Calculated properties

Task: estimate the r²SCAN result for a periodically ordered alloy containing 1 Si_Ge per 8 Ge lattice sites in Ge [Fd-3m] (neutral Ge7Si cell of symmetry P-43m, in tension along [111], other stresses relaxed).
Answer: transverse strain (along [1-10], at 1% tensile strain) -0.1 %, transverse strain (along [1-10], at 2.5% tensile strain) -0.3 %, transverse strain (along [1-10], at 5% tensile strain) -0.5 %, transverse strain (along [1-10], at 7.5% tensile strain) -0.7 %, transverse strain (along [1-10], at 10% tensile strain) -1.0 % and transverse strain (along [1-10], at 12.5% tensile strain) -1.0 %

Q: What does r²SCAN give for GaAs [F-43m] (under a constant hydrostatic pressure of 8 GPa, in tension along [111], other stresses relaxed, stress and strain counted from the hydrostatic state)?
A: The transverse strain (perpendicular to the load and to [1-10], at 15% tensile strain) is -2.5 %, the transverse strain (perpendicular to the load and to [1-10], at 17.5% tensile strain) is -2.7 %, the transverse strain (perpendicular to the load and to [1-10], at 20% tensile strain) is -2.8 %, the transverse strain (perpendicular to the load and to [1-10], at 21.4% tensile strain) is -2.9 %, the transverse strain (perpendicular to the load and to [1-10], at 22.5% tensile strain) is -3.0 % and the transverse strain (perpendicular to the load and to [1-10], at 23.8% tensile strain) is -3.0 %.

Task: estimate the r²SCAN result for a periodically ordered alloy containing 1 Ga_Al per 6 Al lattice sites in AlN [P63mc] (wurtzite structure, neutral Al5GaN6 cell of symmetry P31m, in tension along [0001], other stresses relaxed).
Answer: transverse strain (perpendicular to the load and to [2-1-10], at 1% tensile strain) -0.2 %, transverse strain (perpendicular to the load and to [2-1-10], at 2.5% tensile strain) -0.4 %, transverse strain (perpendicular to the load and to [2-1-10], at 5% tensile strain) -0.8 %, transverse strain (perpendicular to the load and to [2-1-10], at 7.5% tensile strain) -1.0 %, transverse strain (perpendicular to the load and to [2-1-10], at 10% tensile strain) -1.2 % and transverse strain (perpendicular to the load and to [2-1-10], at 12.5% tensile strain) -1.3 %